DFT results

compound & symmetry & system & measured & theory & remark & surface energy [J/m²] \\
\hline
TiTaCAl(11-20) slab & R3m & film thickness 7.7 Å & - & PBE & - & 2.53 \\
Ga$_2$Al$_3$As$_3$Sb$_2$(11-20) slab & R3m & film thickness 4.2 Å & - & PET-OMat-S (machine-learned potential) & - & 0.43 \\
TiSiC$_2$(11-20) slab & P6$_3$mc & film thickness 8.0 Å & - & PBEsol & doubtful: it includes the strain energy of another functional's geometry & 1.97 \\
Al$_2$PAs(11-20) slab & P3m1 & film thickness 11.8 Å & - & PBEsol & - & 0.79 \\
tetragonal copper(I) tetraiodomercurate(II) & - & (101) surface plane, film thickness 10.8 Å & - & MACE-MPA-0 (machine-learned potential) & - & 0.06 \\
β-copper(I) chloride(11-20) slab & - & film thickness 3.7 Å & - & PBE+D3(BJ) & doubtful: it includes the strain energy of another functional's geometry & 0.27 \\
Al$_2$CS(11-20) slab & R3m & film thickness 8.6 Å & - & PBEsol & doubtful: it includes the strain energy of another functional's geometry & 1.30 \\
Ba-Sn compound Ba$_2$Sn & Pnma & (010) surface plane, film thickness 11.4 Å & - & PBE & - & 0.44 \\
CuAl2-type iron digermanide(101) slab & - & film thickness 3.7 Å & - & PBEsol & not the ground state & 1.32 \\
Mn (manganese) & Fm-3m & (111) surface plane, film thickness 6.1 Å & - & PBEsol & doubtful: it includes the strain energy of another functional's geometry & 3.10 \\
PbSnS$_2$ (lead tin sulfide) & Amm2 & (010) surface plane, film thickness 8.2 Å & - & PBEsol & - & 0.36 \\
CaMg$_2$Sb$_2$ (calcium magnesium antimonide) & P-3m1 & (0001) surface plane, film thickness 14.9 Å & - & PBEsol & - & 0.59 \\
LaSi (lanthanum monosilicide) & Cmcm & (100) surface plane, film thickness 11.5 Å & - & SevenNet-l3i5 (machine-learned potential) & - & 1.01 \\
zinc-blende aluminum phosphide(110) slab & - & film thickness 15.5 Å & - & MACE-MPA-0 (machine-learned potential) & - & 0.85 \\
Cu (copper) & - & (111) surface plane, film thickness 4.1 Å & Cu (Fm-3m): mean surface energy 1.725 J/m² (crystal-vapour) & PBE & doubtful: it includes the strain energy of another functional's geometry & 1.27 \\
rock-salt cadmium selenide(110) slab & - & film thickness 9.9 Å & - & PBE & doubtful: it includes the strain energy of another functional's geometry & 0.45 \\
Ti & Fm-3m & (001) surface, 12.2 Å film & Ti (P63/mmc): mean surface energy 1.7 J/m² & PBEsol & - & 1.80 \\
YSc$_2$InN$_4$ (yttrium scandium indium nitride) & I-4m2 & (100) surface plane, film thickness 11.5 Å & - & RPBE & doubtful: it includes the strain energy of another functional's geometry & 0.78 \\
Ti-Ni-Al compound TiNiAl$_2$ & I4/mmm & (100) surface plane, film thickness 4.3 Å & - & MACE-MPA-0 (machine-learned potential) & - & 1.36 \\
SnCSi$_6$(11-20) slab & R3m & film thickness 7.5 Å & - & PBE & - & 0.80 \\
HfGeO$_4$ (hafnium germanate) & Cmmm & (100) surface plane, film thickness 9.8 Å & - & WC & doubtful: it includes the strain energy of another functional's geometry & 1.04 \\
Fe3Co2Ni & P4/mmm & (110) surface, 4.0 Å film & - & PBEsol & - & 2.36 \\
NiAs-type PtSn(10-10) slab & - & film thickness 7.1 Å & - & WC & doubtful: it includes the strain energy of another functional's geometry & 1.14 \\
fcc ytterbium(001) slab & - & film thickness 16.1 Å & - & RPBE & doubtful: it includes the strain energy of another functional's geometry & 0.44 \\